DFT results

Ag2Cu2OS [Cmm2, orthorhombic], -1% uniaxial strain along [100] by B3LYP => calculated band gap E_g 2.24 eV
GaAlPSb [Pm], on the lattice of GaAlAsSb by revTPSS (remark: doubtful: the gap is so narrow that the bands may be crossed or inverted) => calculated band gap E_g 0.12 eV
LiTl [Fd-3m, cubic] by r²SCAN => calculated band gap E_g 0.00 eV
hexagonal La2O3 [P-3m1] by HSE06 => calculated band gap E_g 5.38 eV; vs experiment: band gap 6.0 eV (approximate)